Simulation summary

According to DD-r2SCAN, a sulfur-vacancy complex in diamond-cubic Ge (Fd3̄m) (ground-state configuration in each charge state) (remark: the spin is unsure) has a defect relaxation volume for q = 0 of -15.0 Å³, a slope of the defect formation energy versus biaxial strain in the (001) plane (tensile positive) for charge state 0 of 90 meV/%, a strain derivative of the defect formation energy for uniaxial stress along [110] (tensile strain positive), charge state 0, minimum over defect orientations of 3 meV/% and a highest slope of formation energy vs. tensile strain among defect orientations, uniaxial stress along [110], charge 0 of 85 meV/%. At the DD-r2SCAN level, a pair made of titanium incorporated on the hafnium sublattice and lanthanum incorporated on the hafnium sublattice in HfZrO₄ (Pc) (ordered alloy, lowest-energy configuration for each charge state) (remark: not checked against measurements) shows a relaxation volume of the defect with charge -1, electron chemical potential at the VBM of 11.4 Å³, a relaxation volume of the defect with charge -1, electron chemical potential at the CBM of 9.3 Å³, a change in formation energy per unit tensile biaxial strain in the (001) plane for charge state -1 with the Fermi level at the valence band maximum of -213 meV/% and a strain coefficient of the formation energy for uniaxial stress along [100], tension positive, charge state q = -1, E_F = VBM of -60 meV/%. According to DFT-HSE06, a pair made of zinc incorporated on the indium sublattice and zinc incorporated on the indium sublattice in bixbyite In₂O₃ (ground-state configuration in each charge state) (remark: not checked against measurements) has a defect relaxation volume for q = 0 of -5.8 Å³, a lower bound over defect orientations of the formation energy change per unit tensile biaxial strain in the (001) plane, defect charge 0 of 15 meV/%, a largest (most positive or least negative) strain derivative of the formation energy among defect orientations, (001) biaxial tension, q = 0 of 158 meV/%, a strain derivative of the defect formation energy for uniaxial stress along [110] (tensile strain positive), charge state 0, minimum over defect orientations of -14 meV/% and a highest slope of formation energy vs. tensile strain among defect orientations, uniaxial stress along [110], charge 0 of 90 meV/%. At the DFT-HSE06 level, the boron interstitial in fluorite CaF₂ (ground-state configuration along the migration path) (remark: a rival form or path lies close; not checked against measurements) shows a relaxation volume of the defect with charge -1, electron chemical potential at the VBM of 24.4 Å³ and a relaxation volume of the defect with charge -1, electron chemical potential at the CBM of 12.2 Å³. At the DFT-r2SCAN level, the vanadium interstitial in bixbyite Y₂O₃ (ground-state configuration along the migration path) (remark: not checked against measurements) shows a relaxation volume of the defect with charge +2, electron chemical potential at the VBM of 7.6 Å³ and a relaxation volume of the defect with charge +2, electron chemical potential at the CBM of 16.3 Å³. At the DFT-HSE06 level, a pair made of tin incorporated on the gallium sublattice and silicon incorporated on the arsenic sublattice in zinc-blende GaAs (F4̄3m) (ground-state configuration in each charge state) shows a defect relaxation volume for q = 0 of 9.3 Å³, a slope of the defect formation energy versus biaxial strain in the (001) plane (tensile positive) for charge state 0 of -48 meV/%, a strain derivative of the defect formation energy for uniaxial stress along [110] (tensile strain positive), charge state 0, minimum over defect orientations of -24 meV/% and a highest slope of formation energy vs. tensile strain among defect orientations, uniaxial stress along [110], charge 0 of -23 meV/%. At the DFT-r2SCAN level, a pair made of niobium incorporated on the zirconium sublattice and fluorine incorporated on the oxygen sublattice in baddeleyite (ZrO₂) (ground-state configuration in each charge state) (remark: the pair may not be bound; not checked against measurements) shows a relaxation volume of the defect with charge +2, electron chemical potential at the VBM of -4.6 Å³, a relaxation volume of the defect with charge +2, electron chemical potential at the CBM of -4.3 Å³, a change in formation energy per unit tensile biaxial strain in the (001) plane for charge state +2 with the Fermi level at the valence band maximum of 118 meV/% and a strain coefficient of the formation energy for uniaxial stress along [100], tension positive, charge state q = +2, E_F = VBM of 95 meV/%. According to DFT-r2SCAN, the cobalt interstitial in rhombohedral perovskite LaAlO₃ (ground-state configuration along the migration path) (remark: rough, as the host's stress is far from linear; a rival form or path lies close; depends on the cell's size; not checked against measurements) has a defect relaxation volume for q = 0 of 12.5 Å³. According to DFT-HSE06, Ti on Hf's site next to interstitial Li in monoclinic HfO2 (P21/c) (in its lowest form at each charge) (remark: not checked against measurements) has a defect relaxation volume for q = 0 of -0.4 Å³. At the DFT-r2SCAN level, a pair made of platinum at a substitutional site and gallium at a substitutional site in diamond cubic Si (ground-state configuration in each charge state) shows a defect relaxation volume for q = 0 of 1.8 Å³, a lower bound over defect orientations of the formation energy change per unit tensile biaxial strain in the (001) plane, defect charge 0 of -54 meV/%, a largest (most positive or least negative) strain derivative of the formation energy among defect orientations, (001) biaxial tension, q = 0 of 6 meV/%, a strain derivative of the defect formation energy for uniaxial stress along [110] (tensile strain positive), charge state 0, minimum over defect orientations of -75 meV/% and a highest slope of formation energy vs. tensile strain among defect orientations, uniaxial stress along [110], charge 0 of 24 meV/%. At the DFT-HSE06 level, a pair made of hafnium incorporated on the aluminum sublattice and boron incorporated on the aluminum sublattice in wurtzite AlN (P6₃mc) (ground-state configuration in each charge state) (remark: the spin is unsure; not checked against measurements) shows a relaxation volume of the defect with charge -1, electron chemical potential at the VBM of 5.4 Å³, a relaxation volume of the defect with charge -1, electron chemical potential at the CBM of -1.6 Å³, a change in formation energy per unit tensile biaxial strain in the (001) plane for charge state -1 with the Fermi level at the valence band maximum of -274 meV/%, a lowest slope of formation energy vs. tensile strain among defect orientations, uniaxial stress along [100], charge -1, Fermi level at the valence band maximum of -144 meV/% and a formation energy change per unit tensile strain under [100] uniaxial stress, highest value over orientations, q = -1, E_F at the valence band maximum of -36 meV/%. According to DFT-r2SCAN, a pair made of boron incorporated on the carbon sublattice and arsenic incorporated on the silicon sublattice in 4H-SiC (ground-state configuration in each charge state) (remark: not checked against measurements) has a relaxation volume of the defect with charge +1, electron chemical potential at the VBM of 6.7 Å³, a relaxation volume of the defect with charge +1, electron chemical potential at the CBM of 7.1 Å³, a change in formation energy per unit tensile biaxial strain in the (001) plane for charge state +1 with the Fermi level at the valence band maximum of -176 meV/%, a lowest slope of formation energy vs. tensile strain among defect orientations, uniaxial stress along [100], charge +1, Fermi level at the valence band maximum of -118 meV/% and a formation energy change per unit tensile strain under [100] uniaxial stress, highest value over orientations, q = +1, E_F at the valence band maximum of -31 meV/%. At the DFT-r2SCAN level, interstitial chlorine diffusion in Ti (P6₃/mmc) (highest-lying saddle configuration for diffusion in 3D, chlorine neighboured by 6 Ti, host titanium dislodged from lattice sites) (remark: rough, from a coarse k-mesh) shows a relaxation volume ΔV_rel of 20.1 Å³. At the DFT-r2SCAN level, a pair made of a vacancy on the phosphorus sublattice and selenium incorporated on the phosphorus sublattice in zinc-blende GaP (ground-state configuration along the migration path) (remark: a rival form or path lies close; not checked against measurements) shows a relaxation volume of the defect with charge -2, electron chemical potential at the VBM of -1.1 Å³ and a relaxation volume of the defect with charge -2, electron chemical potential at the CBM of 5.0 Å³. At the DD-r2SCAN level, Bi on Sn's site in rutile SnO2 (P42/mnm) (in its lowest form at each charge) (remark: not checked against measurements) shows a defect relaxation volume for q = 0 of 8.7 Å³. At the DFT-r2SCAN level, one S atom captured by the V monovacancy in VSi₂ (P6₂22) (S coordinated by 6 Si and 1 V) (remark: rough, from a coarse k-mesh) shows a relaxation volume ΔV_rel of 8.6 Å³.